Simulation summary

| Formula | Symmetry | Case | Theory | Result |
|---|---|---|---|---|
| Hf3ZrSe8 | Amm2 | -1.5% biaxial strain in the (001) plane | GGA-PBEsol | d_max from Se to its first coordination shell 3.369 Å; (001) out-of-plane strain 0.982 % |
| NaBa2LaTi4O12 | P4/mmm | - | GGA-PBE | theoretical band gap 1.81 eV |